crystal, symmetry, system, functional, mh* (harmonic average over directions) [m0]
Janus SnSSe, P3m1, "sheet, 2 layers", PBEsol+D3(BJ), 0.392